Computed values

Na3Au3Sb2 [R-3m]; r2SCAN+rVV10; modulus of elasticity in shear 16 GPa; elastic modulus 42 GPa
ZnSb₂O₄ (zinc antimonite) [P4₂/mbc, No. 135], NSP calculation; r2SCAN+U; modulus of elasticity in shear 18.2 GPa; elastic modulus 49.2 GPa
C₃Ge₃Mo₂V₄ [P-6m2, No. 187]; r²SCAN; modulus of elasticity in shear 121 GPa; elastic modulus 306 GPa
rock-salt lanthanum arsenide; r²SCAN; modulus of elasticity in shear 44 GPa; elastic modulus 109 GPa
CPVW₂ [Cmcm, No. 63]; r²SCAN; modulus of elasticity in shear 90 GPa; elastic modulus 241 GPa
Ba₃O₁₅Ta₅ [P4/mbm, No. 127]; r²SCAN; modulus of elasticity in shear 108 GPa; elastic modulus 273 GPa
Cu3Au-type InMg₃; r²SCAN; modulus of elasticity in shear 24 GPa; elastic modulus 60 GPa
Ar2AgBiF6 [Fm-3m]; r²SCAN; modulus of elasticity in shear 11 GPa; elastic modulus 29 GPa